DFT-r2SCAN gives diffusion of the Al self-interstitial along the coincidence interface of RuAl(110) with Ta-terminated WC-type TaN(0001) (commensurate 6:10 interface supercell, rotated 24.7°, TaN strained 1.6%/-0.5%) (remark: this method missed its lab check; an idealized interface; the defect's lowest form includes an antisite, and might come apart; a path might leave an antisite behind) a migration barrier in the easiest direction minus the bulk's, plus the segregation energy of -0.37 eV.
DFT-r2SCAN predicts that diffusion of the Si vacancy along the coincidence interface of tetragonal MoSi2(110) with Ti-terminated TiN(111) (commensurate 4:9 interface supercell, rotated 0.1°, TiN strained 0.9%/0.6%) (remark: this method missed its lab check; an idealized interface) has a migration barrier in the easiest direction minus the bulk's, plus the segregation energy of 0.12 eV.